| compound | symmetry | method | result |
|---|---|---|---|
| Na₂HfTe₃ | #12 | r2SCAN+rVV10 | ⟨q_Bader⟩(Na) 0.85 e; ⟨q_Bader⟩(Hf) 1.91 e; ⟨q_Bader⟩(Te) -1.20 e |
| VPd4Pt4 | I4/mmm | DFT-r2SCAN | ⟨q_Bader⟩(V) 1.46 e; ⟨q_Bader⟩(Pd) -0.01 e; ⟨q_Bader⟩(Pt) -0.35 e |
| YbMgNi4 | F-43m | DFT-r2SCAN | ⟨q_Bader⟩(Yb) 1.27 e; ⟨q_Bader⟩(Mg) 1.55 e; ⟨q_Bader⟩(Ni) -0.70 e |
| Ag5Zn8 | I-43m | DFT-r2SCAN | ⟨q_Bader⟩(Ag) -0.30 e; ⟨q_Bader⟩(Zn) 0.19 e |
| YCo2BP | I4mm | DFT-r2SCAN | ⟨q_Bader⟩(Y) 1.73 e; ⟨q_Bader⟩(Co) -0.12 e; ⟨q_Bader⟩(B) -0.54 e; ⟨q_Bader⟩(P) -0.96 e |
| ZrRhAu2 | I4/mmm | DFT-r2SCAN | ⟨q_Bader⟩(Zr) 1.82 e; ⟨q_Bader⟩(Rh) -0.62 e; ⟨q_Bader⟩(Au) -0.60 e |
| Cu₃MoCl₉ | #9 | r2SCAN+rVV10 | ⟨q_Bader⟩(Cu) 0.86 e; ⟨q_Bader⟩(Mo) 1.97 e; ⟨q_Bader⟩(Cl) -0.51 e |
| YAuGa₅ | #123 | DFT-r2SCAN | ⟨q_Bader⟩(Y) 1.54 e; ⟨q_Bader⟩(Au) -1.18 e; ⟨q_Bader⟩(Ga) -0.07 e |
| CeY₃N₄ | #65 | DFT-r2SCAN | ⟨q_Bader⟩(Ce) 1.83 e; ⟨q_Bader⟩(Y) 1.94 e; ⟨q_Bader⟩(N) -1.91 e |
| DyFeSi | #129 | DFT-r2SCAN | ⟨q_Bader⟩(Dy) 1.41 e; ⟨q_Bader⟩(Fe) -0.18 e; ⟨q_Bader⟩(Si) -1.23 e |
| CuMnHfS4 | Imma | DFT-r2SCAN | ⟨q_Bader⟩(Cu) 0.63 e; ⟨q_Bader⟩(Mn) 1.33 e; ⟨q_Bader⟩(Hf) 2.24 e; ⟨q_Bader⟩(S) -1.05 e |
| LaRhPdGa2 | I-4m2 | DFT-r2SCAN | ⟨q_Bader⟩(La) 1.57 e; ⟨q_Bader⟩(Rh) -0.80 e; ⟨q_Bader⟩(Pd) -0.75 e; ⟨q_Bader⟩(Ga) -0.01 e |
| SrNi₄As₂ | #166 | DFT-r2SCAN | ⟨q_Bader⟩(Sr) 1.36 e; ⟨q_Bader⟩(Ni) 0.00 e; ⟨q_Bader⟩(As) -0.69 e |
| La4As3Se | P2/c | r2SCAN+rVV10 | ⟨q_Bader⟩(La) 1.65 e; ⟨q_Bader⟩(As) -1.73 e; ⟨q_Bader⟩(Se) -1.40 e |
| Cs₂K₅O₂Br₃ | #139 | r2SCAN+rVV10 | ⟨q_Bader⟩(Cs) 0.78 e; ⟨q_Bader⟩(K) 0.80 e; ⟨q_Bader⟩(O) -1.50 e; ⟨q_Bader⟩(Br) -0.84 e |
| Ga2SeO6 | P42/mnm | DFT-r2SCAN | ⟨q_Bader⟩(Ga) 2.07 e; ⟨q_Bader⟩(Se) 2.96 e; ⟨q_Bader⟩(O) -1.18 e |
| NbNiPd | #63 | DFT-r2SCAN | ⟨q_Bader⟩(Nb) 1.11 e; ⟨q_Bader⟩(Ni) -0.58 e; ⟨q_Bader⟩(Pd) -0.53 e |
| TiAg₃ | #129 | DFT-r2SCAN | ⟨q_Bader⟩(Ag) -0.16 e |
| WCr₄Ga | #216 | DFT-r2SCAN | ⟨q_Bader⟩(W) -0.23 e; ⟨q_Bader⟩(Cr) 0.06 e; ⟨q_Bader⟩(Ga) 0.01 e |
| CaAg₄Au | #216 | DFT-r2SCAN | ⟨q_Bader⟩(Ca) 1.44 e; ⟨q_Bader⟩(Ag) -0.19 e; ⟨q_Bader⟩(Au) -0.67 e |
| HfZrCo₂H₆ | #38 | DFT-r2SCAN | ⟨q_Bader⟩(Hf) 1.91 e; ⟨q_Bader⟩(Zr) 1.83 e; ⟨q_Bader⟩(Co) -0.24 e; ⟨q_Bader⟩(H) -0.54 e |
| SrGaUO₅ | #15 | r2SCAN+U | ⟨q_Bader⟩(Sr) 1.66 e; ⟨q_Bader⟩(Ga) 1.92 e; ⟨q_Bader⟩(U) 2.86 e; ⟨q_Bader⟩(O) -1.29 e |
| Pd(BF₄)F | #85 | DFT-r2SCAN | ⟨q_Bader⟩(Pd) 1.41 e; ⟨q_Bader⟩(B) 2.52 e; ⟨q_Bader⟩(F) -0.79 e |
| Ni₃PtZn₄ | #47 | DFT-r2SCAN | ⟨q_Bader⟩(Ni) -0.17 e; ⟨q_Bader⟩(Pt) -0.91 e; ⟨q_Bader⟩(Zn) 0.35 e |
| Bi2CuMnS5 | Cmc21 | DFT-r2SCAN | ⟨q_Bader⟩(Bi) 1.33 e; ⟨q_Bader⟩(Cu) 0.58 e; ⟨q_Bader⟩(Mn) 1.32 e; ⟨q_Bader⟩(S) -0.91 e |
| MgIrGa₄ | #51 | DFT-r2SCAN | ⟨q_Bader⟩(Mg) 1.59 e; ⟨q_Bader⟩(Ir) -1.66 e; ⟨q_Bader⟩(Ga) 0.02 e |
| C₅H₅CdCl₃N₄ | #14 | r2SCAN+rVV10 | ⟨q_Bader⟩(Cd) 1.20 e; ⟨q_Bader⟩(C) 0.77 e; ⟨q_Bader⟩(N) -1.06 e; ⟨q_Bader⟩(H) 0.24 e; ⟨q_Bader⟩(Cl) -0.67 e |
| Ti₅Sn₃S | #193 | DFT-r2SCAN | ⟨q_Bader⟩(Ti) 1.16 e; ⟨q_Bader⟩(Sn) -1.45 e; ⟨q_Bader⟩(S) -1.44 e |
| Ca₅Cu₂Rh₂O₁₂ | #1 | r2SCAN+U | ⟨q_Bader⟩(Ca) 1.60 e; ⟨q_Bader⟩(Cu) 1.10 e; ⟨q_Bader⟩(Rh) 1.74 e; ⟨q_Bader⟩(O) -1.14 e |
| NbRhIrZn | #216 | DFT-r2SCAN | ⟨q_Bader⟩(Nb) 1.52 e; ⟨q_Bader⟩(Rh) -0.67 e; ⟨q_Bader⟩(Ir) -1.25 e; ⟨q_Bader⟩(Zn) 0.40 e |
| YHSe | #187 | DFT-r2SCAN | ⟨q_Bader⟩(Y) 1.92 e; ⟨q_Bader⟩(H) -0.64 e; ⟨q_Bader⟩(Se) -1.28 e |
| ZrNb₂P | #63 | DFT-r2SCAN | ⟨q_Bader⟩(Zr) 1.24 e; ⟨q_Bader⟩(Nb) 0.27 e; ⟨q_Bader⟩(P) -1.79 e |